GGA-PBEsol gives α-Co [P63/mmc] a net spin moment of 1.58 Bohr magnetons per atom. Measurements on it find a saturation moment per atom of 1.72 μB (from saturation magnetisation).
GGA-PBEsol predicts that Mg2LaTe3F [P-6m2] (+2.4% biaxial strain in the (0001) plane) has a theoretical bandgap energy of 1.29 eV.
PET-OMAD-S (machine-learned potential) predicts that 2H-AlP has a cell volume per atom of 20.5 Å³/atom.
GGA-PBEsol gives intermetallic Co2Li11 [I-43m] (remark: not the ground state) a formation energy per atom of 0.24 eV atom⁻¹.
PET-OMat-S (machine-learned potential) predicts that intermetallic PdIn4 [C2/m] has a min. optical phonon freq. at Γ (imag. as negative) of 13.49 1/cm.
rev-vdW-DF2 predicts that Hf2TiSe4Te2 [P3m1] (+2.4% biaxial strain in the (0001) plane) has an energy difference ΔE with respect to the unstrained lattice of 9.939 meV/atom and an average of the two in-plane principal stresses (tension taken as positive) of 2.553 GPa.
GGA-PBE gives KAgSiF6 [F-43m] a formation energy per atom of -2.65 eV atom⁻¹.
PET-OMat-S (machine-learned potential) gives Sn2STe [C2/m] a formation energy per atom of -0.33 eV atom⁻¹.
DFT-LDA predicts that Fe6TeSe5 [R3] (4 GPa) has a net spin moment of 0.00 Bohr magnetons per atom.
DFT-LDA predicts that Cd6SiGeO2 [Imm2] (remark: doubtful: it includes the strain energy of another functional's geometry) has a formation energy per atom of -0.14 eV atom⁻¹.
r2SCAN meta-GGA predicts that Li2Sn2C3 [R3m] (at 4 GPa) has a D(E) averaged from about 0.2 eV below to about 0.2 eV above EF of 0.292 states/eV per atom.
MACE-MPA-0 (machine-learned potential) gives HfZr2GeSe8 [Pmm2] a formation energy per atom of -0.93 eV atom⁻¹.
GGA-PBE gives the hafnium tungsten oxide HfWO4 [P21] (biaxial ε∥ = +1.5%, (001) plane) a largest Hf–ligand distance in the first coordination shell of 2.214 Å and a strain along the (001) plane normal of -1.556 %.
GGA-PBEsol gives the tantalum manganese cobalt carbide Ta6MnCoC8 [C2/m] (biaxial ε∥ = +1%, (100) plane) a largest Co–ligand distance in the first coordination shell of 2.066 Å and a strain along the (100) plane normal of -0.910 %.
rigid-ion Morse (force field) predicts that tetragonal rutile SnO2 (biaxial ε∥ = -2.4%, (110) plane) has an energy difference ΔE with respect to the unstrained lattice of 23.84 meV/atom and an average of the two in-plane principal stresses (tension taken as positive) of -13.97 GPa.
r2SCAN meta-GGA predicts that HfTi3Se5O3 [Pmm2] (3 GPa) has a D(E) averaged from about 0.4 eV below to about 0.4 eV above EF of 0.201 states/eV per atom.
PBE+D3 gives the cadmium zinc tin oxide CdZnSn2O6 [R3] an effective mass of electrons of 0.15 m0.
WC predicts that alpha-MnTe [P63/mmc] (+0.8% biaxial strain in the (0001) plane) (remark: doubtful) has a D(E) averaged from about 0.2 eV below to about 0.2 eV above EF of 0.154 states/eV per atom.
DFT-LDA predicts that intermetallic Ag3In3Bi2 [Pm] (4.5 GPa) has a D(E) averaged from about 0.2 eV below to about 0.2 eV above EF of 0.373 states/eV per atom.
DFT-LDA gives gray antimony (Sb) (initial space group R-3m) (remark: doubtful) a D(E) averaged from about 0.4 eV below to about 0.4 eV above EF of 0.170 states/eV per atom.
PBE+D4 predicts that Ca4SbB3O10 [Cm] has a theoretical bandgap energy of 2.90 eV.
r2SCAN meta-GGA predicts that Co3Fe2Ni [Pmm2] has a D(E) averaged from about 0.2 eV below to about 0.2 eV above EF of 0.821 states/eV per atom, a spin polarization around the Fermi energy of -69.62 % and a max. atomic spin moment ms of 2.865 μ_B.
GGA-PBEsol predicts that a sheet of GaTe (on the lattice of GaSe) has an ionisation energy of 4.30 eV.
PBE+D3(BJ) predicts that Sb2Te3 [Pnma] has an effective mass of electrons of 0.20 m0.
GGA-PBEsol predicts that the scandium gallium oxide ScGa3O6 [Cm] has a formation energy per atom of -2.31 eV atom⁻¹.
GGA-PBE gives rhombohedral BaTiO3 (biaxial ε∥ = -0.8%, (10-10) plane) (remark: doubtful) an orientationally averaged effective hole mass (harmonic average) of 1.276 m0.
PET-MAD-S 1.6 (machine-learned potential) gives the indium gallium magnesium oxide InGaMgO4 [R3m] (uniaxial strain ε = -0.5% along [0001]) a cell volume per atom of 11.6 Å³/atom.
r2SCAN meta-GGA predicts that 10H-ZnS [P63mc] (+2.4% uniaxial strain along [0001]) has a theoretical bandgap energy of 2.44 eV. Experimentally, unstrained ZnS (zinc-blende, F-43m) has a band gap of 3.67 eV (298 K, direct, optical absorption).
GGA-PBEsol predicts that the aluminum bismuth iron oxide AlBiFe2O6 [R3] (uniaxial strain ε = +3% along [0001]) has an average strain perpendicular to the loading direction of -0.766 %.
WC predicts that TaSbO5 [I4mm] has a formation energy per atom of -1.81 eV atom⁻¹.
SevenNet-0 (machine-learned potential) gives Co3Cu4Al [P3m1] a min. optical phonon freq. at Γ (imag. as negative) of 35.87 1/cm.
PBE+D3 predicts that Sn3N4 [P31c] (remark: doubtful: it includes the strain energy of another functional's geometry) has a formation energy per atom of 0.45 eV atom⁻¹.